Formula & System & Method & Highest occupied orbital energy of the initial slab on the absolute vacuum scale [eV] & pre-reaction lowest unoccupied energy level of the slab with respect to vacuum [eV] & Highest occupied orbital energy ε$_{HOMO}$ of the slab relative to E$_{vac}$ (post-step, any volatile product removed) [eV] & Lowest unoccupied eigenvalue of the reacted slab, referenced to the vacuum level, with no gas-phase products present [eV] \\
\hline
α-cristobalite SiO2(101) with 4.9 single silanols per nm² & etch step (*O)3Si(NH2) + HF(g) → (*O)3SiF + NH3(g) (HF replacing NH2), 1.63 nm² cell & r2SCAN+rVV10 & -7.45 & -1.41 & -8.22 & -1.53 \\